Simulation summary

When a surface Ti atom (bonded to 5 N, and to C of the adsorbate; 0.1 Å below the adsorbate-free surface's top heavy atom) beside intact adsorbed (benzene)(1,3-cyclohexadiene)ruthenium on clean TiN(100) (θ = 0.86 nm⁻²) is calculated with RPBE ΔSCF on r2SCAN+rVV10 geometries (remark: its lab check passed, but had no case like this; partly dissociated, with a bond stretched by over 18%), the Ti 2p3/2 chemical shift referenced to the substrate's own Ti 2p3/2 line is 0.04 eV.
When a surface Ti atom (bonded to H and 8 Si; level with the adsorbate-free surface's top heavy atom) beside intact adsorbed SiH2Cl2 on clean C54 TiSi<sub>2</sub>(001) surface (θ = 0.64 nm⁻²) is calculated with r2SCAN ΔSCF on r2SCAN+rVV10 geometries (remark: its lab check passed, but had no case like this; the thin slab distorts; the surface is metastable, as it has a lower form; at best metastable, as a reacted form is lower), the Ti 2p3/2 chemical shift referenced to the substrate's own Ti 2p3/2 line is 0.56 eV, the Ti 2p3/2 core-level shift excluding final-state screening, relative to the same line of the substrate is 0.95 eV and the final-state (screening) contribution to the Ti 2p3/2 binding energy shift from the substrate line is -0.39 eV.